DFT results

Calculations on a Nb-on-Fe substitution (next to 4 Al and 4 Fe) in D03 Fe$_3$Al (site fraction 1/24) with DFT (PBEsol) yield a substitution energy E$_{sub}$ of 0.81 eV.
Calculations on Sb substituting for S (site 2 of 5) in Hf2Sn2S5Se3 (Pm) (1 in 10) with HSE06+D3(BJ) (remark: doubtful: it includes the strain energy of another functional's geometry) yield a substitution energy E$_{sub}$ of 3.55 eV.
With DFT (PBEsol), we obtain for a Pb-on-Al substitution in rhombohedral Mo$_3$Co$_3$Al$_2$ (No. 155) (site fraction 1/8) a substitution energy E$_{sub}$ of 2.27 eV.
Calculations on a Ru-on-Rh substitution in rhombohedral Mg$_2$RhAl$_3$ (No. 166) (site fraction 1/4) with DFT (r2SCAN) yield a substitution energy E$_{sub}$ of 0.60 eV.